Computed values

Compound, Space group, System, Functional, Calculated band-gap energy [eV]
C14H8Se2, P21/c, under 6 GPa, HLE16, 2.28
CrMoP2, P-3m1, -, PBEsol, 0.00